A C atom (bonded to 2 H, N and C) of intact adsorbed BuNH2 on clean Mo(110) (surface concentration Γ = 0.89 nm⁻²) was studied in r2SCAN+rVV10, where its bond length C-H equals 1.10 Å, its bond length C-N equals 1.48 Å, its bond length C-C equals 1.51 Å and its height above the adsorbate-free surface's top heavy atom equals 3.2 Å.
the gas-phase ion-pair formation e⁻ + GeMe3(OSiH3) → GeMe2(OSiH3)⁺ + CH3⁻ + e⁻ was studied in r2SCAN-D4//ωB97X-D3(BJ) (remark: not checked against measurements), where its thermochemical threshold energy at 0 K equals 9.87 eV.
Within transition-state theory on HSE06-D3(BJ)//r2SCAN+rVV10, the reaction Ge2H6(g) → GeH3* + GeH3* (dissociative adsorption; the two halves go to facing atoms of two dimer rows) at whichever two nearby dimer atoms give the lowest path (bare Si and bare Si) on clean 2×1 reconstruction of Si(001), using a four-dimer slab cell (1.18 nm² surface cell) (remark: r2SCAN+rVV10 missed its lab check on barriers; a spin crossing wasn't calculated; a state with two lone dangling bonds may have a lower, spin-polarized form) is found to have a log10 of the rate of crossing the barrier in s⁻¹ (from the gas at 1 Torr, per free site, 400 °C) of 3.7, a log10 of the rate of crossing the barrier in s⁻¹ (from the gas at 1 Torr, per free site, 600 °C) of 3.3, a log10 of the rate of crossing the barrier in s⁻¹ (from the gas at 1 Torr, per free site, 800 °C) of 3.1, a log10 of the rate of crossing the barrier in s⁻¹ (from the gas at 1 Torr, per free site, 1000 °C) of 3.0, a log10 of the rate constant of crossing the barrier in s⁻¹ (from the adsorbed state, 400 °C) of 8.3 and a log10 of the rate constant of crossing the barrier in s⁻¹ (from the adsorbed state, 600 °C) of 9.3.
Si-doped polar orthorhombic (Pca2_1) HfO₂ with Si on 6.25% of the cation sites and uncompensated vacancies on 1.56% of the O sites (zero pressure, single Hf₃₀Si₂O₆₃ SQS realization, uniform (no nucleation or domain walls) switching via Pbcm with through-plane O displacement past the cations) was studied in r2SCAN+rVV10 (remark: not checked against measurements), where its switching barrier equals 190.7 meV per formula unit, its energy of the reversed state relative to the start, with the dopants left in place equals 22.8 meV per formula unit and its spontaneous polarization (half the charge switched along c) equals 79.2 μC/cm².
Within ωB97M-V/SMD//B3LYP-D4, the third transition state in the aqueous cleavage of the Si-Si bond of SiH2(OH)-SiH2SiH3 (a cluster model of silicon) by HF (3 further explicit waters, etchant at 1 mol/L, associative path; at this point: H transfer) is found to have an intrinsic atomic orbital charge on the central Si of 1.44 e and an intrinsic atomic orbital charge on the leaving Si of -0.21 e.
Within r2SCAN+rVV10, hafnium-doped wurtzite AlN (12.5% of the cation sites) with 4.17% compensating cation vacancies (fully relaxed, single Al₄₀Hf₆N₄₈ SQS) is found to have a volume per cation site of 21.69 Å³, a c/a ratio of 1.558 and a mean internal parameter u of 0.3941.
the gas-phase dissociation Ga(OH)⁺ → Ga⁺ + OH was studied in ωB97M-V//ωB97X-D3(BJ) (remark: not checked against measurements), where its dissociation energy at 0 K equals 0.93 eV.
a free-standing (110) slab of tetragonal (P42/nmc) Hf₀.₅Zr₀.₅O₂ with 6 cation layers (hkl relative to a 3.6 Å × 3.6 Å × 5.2 Å cell, alternating Hf and Zr cation planes, each surface covered with 2 NH₃ per 26 Å² cell) was studied in one-shot HSE06 on r2SCAN+rVV10 orbitals and geometries (remark: this method missed its lab check; it may have no barrier to the lower form; sensitive to the arrangement of H; only metastable; the k-mesh can miss a band edge), where its ionisation energy (from the bulk band edge, mean of both faces) equals 6.28 eV.